DFT results

According to PBEsol ΔSCF on r2SCAN+rVV10 geometries, an O atom (bonded to H and C; donating an H bond to O) of intact adsorbed acetylacetone (enol) on bare 2×2 adatom–rest-atom reconstructed (111) face of Si (at a coverage of 0.65/nm²) (remark: not checked against measurements; the real surface's full reconstruction is left out; at best metastable, as a reacted form is lower) has a core-level O 1s binding-energy shift (relative to O bonded to H and C in gaseous Hacac) of -1.84 eV.

According to HSE06 ΔSCF on r2SCAN geometries, an O atom (of a hydroxyl; neighbours Ga at 1.89 Å (which has 4 O), Ga at 1.89 Å (3 O); H at 0.973 Å; 0.97 Å from the defect) at an O vacancy holding two H (charge +2; as one H on metal and a hydroxyl; the missing O was bonded to 3 Ga; nearest metals Ga at 1.8 Å, Ga at 2.0 Å, Ga at 2.2 Å, Ga at 3.1 Å and Zn at 3.6 Å) in a-Ga-Zn-O (cation ratio Ga:Zn = 5:1) (remark: a learned potential made the glass; without the cell's charged background, about 0.2 eV higher per unit of positive charge) has a core-level O 1s binding-energy shift (relative to its element's mean in the defect-free film) of 2.14 eV.